Computed values

- α-cristobalite SiO2(101) with 4.9 single silanols per nm², reaction O-Hf(NEtMe)3* + glycol → O-Hf(NEtMe)2(OCH2CH2OH)* + HNEtMe (co-reactant's ligand exchange; following O-H* + Hf(NEtMe)4 → O-Hf(NEtMe)3* + HNEtMe; the grafted Hf is bonded to one O and one OH of the surface), 1.63 nm² cell: RPBE//r2SCAN+rVV10 (remark: r2SCAN+rVV10 missed its lab check on barriers) activation energy from the adsorbed state 0.41 eV, transition-state energy relative to the separated reactants 0.45 eV, activation energy of the reverse reaction starting from the adsorbed products 1.53 eV, overall activation energy, largest rise from any state to a later one, with desorption included 0.45 eV
- otherwise H-covered Si(110), reaction CH3* + H* → CH4(g) (recombinative desorption) at two top atoms that surface each other across a trough (Si-CH3 and Si-H), 1.25 nm² cell: RPBE//r2SCAN+rVV10 (remark: r2SCAN+rVV10 missed its lab check on barriers) E_act, measured from the start of the reaction coordinate 2.80 eV, activation energy of the reverse reaction starting from the adsorbed products 1.22 eV